Simulation summary

| Formula | System | Theory | ¹⁴N A-tensor eigenvalue of smallest magnitude [MHz] | Principal component of A(¹⁴N) with the second-largest magnitude [MHz] | Largest-magnitude principal component of the nitrogen-14 hyperfine interaction [MHz] | Core spin-polarisation contribution to the ¹⁴N Fermi contact term [MHz] |
|---|---|---|---|---|---|---|
| AlN | Mo_{Al}, charge +2, spin 1/2, about Cs symmetry, nucleus: N with 1 Mo at 1.95 Å and 3 Al at 1.96 Å, 1.95 Å from the atom with the most spin | HSE | 4.51 | -4.89 | -5.64 | -1.79 |